Compound & Symmetry & Case & Theory & Remark & Result \\
\hline
monoclinic HfO2 & P21/c & Pd on Hf's site, net spin 1 μB at charge -1 and 0 μB at charge -2, in a metastable form at charge -2 & HSE06 hybrid DFT & a lower electronic state was found; such values missed their lab check & relaxation energy in charge state -1, from the equilibrium geometry of charge state -2 1.07 eV; S (q = -1, from the q = -2 geometry) 26; effective harmonic phonon energy of the q = -1 potential energy curve in the -1/-2 configuration coordinate diagram 35 meV; relaxation energy in charge state -2, from the equilibrium geometry of charge state -1 1.09 eV; S (q = -2, from the q = -1 geometry) 28; effective harmonic phonon energy of the q = -2 potential energy curve in the -1/-2 configuration coordinate diagram 32 meV \\
cubic diamond (carbon) & - & substitutional magnesium (Mg_C), charge -1, spin 1/2, about C3v symmetry, nucleus: C with 4 C at 1.52 to 1.54 Å, 3.68 Å from the atom with the most spin, mean of 3 alike & DD-PBE0 on HSE06 geometries & - & ¹³C Fermi contact term a 7.07 MHz; anisotropic ¹³C HFC A_aniso (A∥ = A_iso + 2A_aniso) 1.54 MHz; net unpaired spin inside the atomic Voronoi polyhedron 0.010 electrons \\
HCOOH adsorbed on amorphous SiO2 with 2.1 OSiMe3 and 2.1 OH per nm² & - & coverage 0.69 per nm², intact & r2SCAN+rVV10 & distant slab atoms move, so it may depend on the cell's size; one small patch, and a learned potential made the glass; the surface is metastable, as it has a lower form; at best metastable, as a reacted form is lower in r2SCAN+rVV10 & adsorbate charge state from Bader charge analysis (net charge, electron gain negative) 0.01 e; adsorbate-induced shift of the vacuum level -0.11 eV \\
rs-GaN with 66.7 cation% Sc & - & zero pressure, one Sc32Ga16N48 SQS & r2SCAN+rVV10 & - & effective coordination number of Ga 5.9; d_mean(Ga), bond length 2.173 angstrom; effective coordination number of Sc 6.0; d_mean(Sc), bond length 2.216 angstrom; effective coordination number of N 5.9; d_mean(N), bond length 2.201 angstrom \\
cobalt disilicide & Fm-3m & freestanding 1.84-nm-thick (111)-oriented thin film, 18-atomic-layer slab, Si-terminated on both sides, unrelaxed spacing of 0.77 Å to the subsurface Co layer, ordered N adlayer of 8.2 atoms/nm² on the top surface & r2SCAN meta-GGA & the adsorbed layer is unstable against desorbing as molecules & geometry-optimised interlayer separation (layers 1 and 2 from the top) 0.979 angstrom; geometry-optimised interlayer separation (layers 2 and 3 from the top) 0.674 angstrom; geometry-optimised interlayer separation (layers 3 and 4 from the top) 1.577 angstrom \\
gaseous NiCp(OH) & - & name: (cyclopentadienyl)(hydroxo)nickel & PBE0-D3(BJ)//ωB97X-D3(BJ) & not checked against measurements; the double hybrid and the other functionals disagree & vertical electron affinity EA_v 0.55 eV; EA (adiabatic) 0.97 eV; anion vertical detachment energy 1.56 eV \\
columbium & Im-3m & substitutional silicon (Si_Nb) & LAK + defect scattering theory & - & dρ_0/dc (c → 0) 5.34 μΩ cm per at.% \\
substitutional B at the Ni site 2.1 Å below the Al/Ni-terminated NiAl(110) surface & - & B displaced from the lattice site after relaxation & rev-vdW-DF2 & - & vertical offset of B above the highest atoms of the clean substrate -1.29 angstrom; B displacement from the ideal lattice site 1.10 angstrom; minimum B–Ni interatomic distance 2.14 angstrom; minimum B–Al interatomic distance 2.22 angstrom; B Bader charge -1.03 e; largest atomic displacement in the host lattice 0.74 angstrom \\